Q: What does PBEsol give for a (11-20)-oriented K5RbAs2 surface (space group P3m1, no. 156) (11.5 Å slab)?
A: The conduction band minimum below the vacuum level is 2.3 eV.

Task: estimate the HSE06 result for a (110)-oriented CdBeSe2 surface (space group I-42d, no. 122) (8.0 Å slab).
Answer: conduction band minimum below the vacuum level 3.3 eV

Q: What does EV93 give for a 2D sheet of TlLaI (space group P-3m1, no. 164) (layer count 1)?
A: The conduction band minimum below the vacuum level is 3.2 eV.

Q: What does PBEsol give for the (100) surface of CaCu2GeSe4 (space group I-42m) (6.1 Å film)?
A: The conduction band minimum below the vacuum level is 3.9 eV.

Q: What does PBEsol give for a (010)-oriented SnGeTe2 surface (space group Cm, no. 8) (10.7 Å slab)?
A: The conduction band minimum below the vacuum level is 4.2 eV.

Task: estimate the PBEsol+SOC result for vanadium incorporated on the Pt sublattice (next to 3 Se and 3 Te) in a sheet of Pt3Se4Te2 (1 of 9 replaced) (remark: doubtful).
Answer: conduction band minimum below the vacuum level 4.7 eV

Task: estimate the r2SCAN+D3(BJ) result for a 2D sheet of Sn2TeSe6 (space group C2/m, no. 12) (2-layer slab).
Answer: conduction band minimum below the vacuum level 5.1 eV

Task: estimate the N12 result for the (010) surface of CsRbHOCl (space group Cm) (12.9 Å film).
Answer: conduction band minimum below the vacuum level 1.6 eV